At the r²SCAN+rVV10 level, Ba₆SbP₃ (space group I4̄2d) shows an E_form of -1.2 eV atom⁻¹.
At the DFT (r2SCAN) level, HfPd₂Al₅ (space group I4/mmm) shows an E_form of -0.7 eV atom⁻¹.
At the DFT (r2SCAN) level, Fe₅CoGa₂ (space group R3m) shows an E_form of -0.1 eV atom⁻¹.
At the DFT (r2SCAN) level, SrPt₂Al₂ (space group I4/mmm) shows an E_form of -1.1 eV atom⁻¹.
At the DFT (r2SCAN) level, Li₂Tl (space group Cmcm) shows an E_form of -0.3 eV atom⁻¹.
At the DFT (r2SCAN) level, Cd₂Ge₂AsP₃ (space group C2) shows an E_form of -0.2 eV atom⁻¹.
At the DFT (r2SCAN) level, Zr₅Sn₃C (space group P6₃/mcm) shows an E_form of -0.8 eV atom⁻¹.
According to DFT (r2SCAN), KOs₂O₆ (space group P1̄) has an E_form of -1.3 eV atom⁻¹.
At the DFT (r2SCAN) level, CrB-type ScSi shows an E_form of -0.9 eV atom⁻¹.
Measurements on Sb (amorphous, IV explosive) find a formation enthalpy of 2.54 kcal/mol (298 K). According to r²SCAN+rVV10, rhombohedral Sb has an E_form of 0.0 eV atom⁻¹.
At the DFT (r2SCAN) level, BaCuScS₃ (space group Cmcm) shows an E_form of -1.9 eV atom⁻¹.
At the DFT (r2SCAN) level, Zr₃Co (space group Cmcm) shows an E_form of -0.1 eV atom⁻¹.